First-principles data

monoclinic Zr₂Se₃ (C2/m, No. 12) / r²SCAN+rVV10 / mean Li half-cell voltage on discharge to 0.05 V 0.80 V / Li storage capacity down to 0.05 V 383 mAh/g / relative volume change upon reaction with lithium down to 0.05 V 80 %
spinel CuZr₂S₄ / r²SCAN+rVV10 / mean Li half-cell voltage on discharge to 0.05 V 0.95 V / Li storage capacity down to 0.05 V 573 mAh/g / relative volume change upon reaction with lithium down to 0.05 V 72 %
rhombohedral Cu₃FeS₈ (R3̄, No. 148) / r²SCAN+rVV10 / mean Li half-cell voltage on discharge to 0.05 V 2.04 V / Li storage capacity down to 0.05 V 853 mAh/g / relative volume change upon reaction with lithium down to 0.05 V 126 %
monoclinic NiFeS₄ (P2₁/c, No. 14) / r2SCAN / mean Li half-cell voltage on discharge to 0.05 V 1.94 V / Li storage capacity down to 0.05 V 883 mAh/g / relative volume change upon reaction with lithium down to 0.05 V 142 %
klockmannite CuSe / r2SCAN / mean Li half-cell voltage on discharge to 0.05 V 1.58 V / Li storage capacity down to 0.05 V 470 mAh/g / relative volume change upon reaction with lithium down to 0.05 V 86 %
hexagonal ZrO / r2SCAN / mean Li half-cell voltage on discharge to 0.05 V 0.28 V / Li storage capacity down to 0.05 V 158 mAh/g / relative volume change upon reaction with lithium down to 0.05 V 38 %
tapiolite FeTa₂O₆ / r2SCAN / mean Li half-cell voltage on discharge to 0.05 V 0.94 V / Li storage capacity down to 0.05 V 626 mAh/g / relative volume change upon reaction with lithium down to 0.05 V 84 %
thiospinel CuTi2S4 (Fd-3m) / r²SCAN+rVV10 / mean Li half-cell voltage on discharge to 0.05 V 1.11 V / Li storage capacity down to 0.05 V 746 mAh/g / relative volume change upon reaction with lithium down to 0.05 V 85 %